Boltzmann equation in r2SCAN+rVV10 predicts that chalcopyrite As2SnZn has a ratio of coherence conductivity κc to total lattice thermal conductivity κL at 300 K (BTE with the r2SCAN functional) of 1.18 %, a lattice thermal conductivity anisotropy ratio κ_max/κ_min at 300 K (BTE, r2SCAN) of 1.06, a smallest principal value of the lattice thermal conductivity tensor at 300 K from the Boltzmann transport equation with r²SCAN of 17.66 W/m-K, an average phonon linewidth-to-frequency ratio at 300 K from the Boltzmann transport equation with r2SCAN of 1.14 % and an average lattice thermal conductivity at 300 K (r2SCAN+rVV10) of 18.0 W/m-K. In the lab, it shows a thermal conductivity of 15 W/(m K) (chalcopyrite, 300 K).

Boltzmann equation in r2SCAN predicts that ordered Mg0.4Hg0.2Zn0.4S [I-4m2] has a ratio of coherence conductivity κc to total lattice thermal conductivity κL at 300 K (BTE with the r2SCAN functional) of 5.00 %, a mean relative phonon linewidth at 300 K (r2SCAN) of 3.1 % and an average lattice thermal conductivity at 300 K from the Boltzmann transport equation with r2SCAN of 3.10 W/m-K.

Boltzmann equation in r2SCAN gives Ba8In8O19 [Cm] a ratio of coherence conductivity κc to total lattice thermal conductivity κL at 300 K (BTE with the r2SCAN functional) of 25.68 %, a κph anisotropy (most conductive over least conductive direction) at T = 300 K in r2SCAN of 1.28, a minimum over directions of the r2SCAN lattice thermal conductivity (LTC) at 300 K of 1.70 W/m-K, a mean relative phonon linewidth at 300 K (r2SCAN) of 4.1 % and an average lattice thermal conductivity at 300 K from the Boltzmann transport equation with r2SCAN of 1.91 W/m-K.

Boltzmann equation in r2SCAN gives Al2La4O9 [P21/c] a ratio of coherence conductivity κc to total lattice thermal conductivity κL at 300 K (BTE with the r2SCAN functional) of 26.83 % and an average phonon linewidth-to-frequency ratio at 300 K from the Boltzmann transport equation with r2SCAN of 3.18 %.

Boltzmann equation in r2SCAN+rVV10 gives ordered Cd0.8Zn0.2Te [R3m] a ratio of coherence conductivity κc to total lattice thermal conductivity κL at 300 K (BTE with the r2SCAN functional) of 3.35 %, a lattice thermal conductivity anisotropy ratio κ_max/κ_min at 300 K (BTE, r2SCAN) of 1.05, a smallest principal value of the lattice thermal conductivity tensor at 300 K from the Boltzmann transport equation with r²SCAN of 3.54 W/m-K, an average phonon linewidth-to-frequency ratio at 300 K from the Boltzmann transport equation with r2SCAN of 2.33 % and an average lattice thermal conductivity at 300 K from the Boltzmann transport equation with r2SCAN of 3.66 W/m-K.

Boltzmann equation in r2SCAN+rVV10 predicts that Si2Te [Cmcm] has a ratio of coherence conductivity κc to total lattice thermal conductivity κL at 300 K (BTE with the r2SCAN functional) of 0.38 % and an average phonon linewidth-to-frequency ratio at 300 K from the Boltzmann transport equation with r2SCAN of 0.78 %.

Boltzmann equation in r2SCAN predicts that Ga2SeSi [I-42d] has a ratio of coherence conductivity κc to total lattice thermal conductivity κL at 300 K (BTE with the r2SCAN functional) of 1.19 %, a lattice thermal conductivity anisotropy ratio κ_max/κ_min at 300 K (BTE, r2SCAN) of 1.10, a smallest principal value of the lattice thermal conductivity tensor at 300 K from the Boltzmann transport equation with r²SCAN of 10.70 W/m-K, an average phonon linewidth-to-frequency ratio at 300 K from the Boltzmann transport equation with r2SCAN of 0.83 % and a r²SCAN-calculated mean κph at 300 K of 11.41 W/m-K.

Boltzmann equation in r2SCAN predicts that LaPS [Pnma] has a ratio of coherence conductivity κc to total lattice thermal conductivity κL at 300 K (BTE with the r2SCAN functional) of 2.84 %, a lattice thermal conductivity anisotropy ratio κ_max/κ_min at 300 K (BTE, r2SCAN) of 2.53, a minimum over directions of the r2SCAN lattice thermal conductivity (LTC) at 300 K of 2.93 W/m-K, an average phonon linewidth-to-frequency ratio at 300 K from the Boltzmann transport equation with r2SCAN of 1.02 % and an average lattice thermal conductivity at 300 K from the Boltzmann transport equation with r2SCAN of 5.13 W/m-K.